InAlO<sub>2</sub> (Cm) | DFT (PBEsol) (remark: doubtful: it relaxed to a cell whose proportions differ from the given one's by over 8%) | E<sub>f</sub> -2.03 eV per atom
HfAgZn2 (Fm-3m) | rSCAN | E<sub>f</sub> -0.08 eV per atom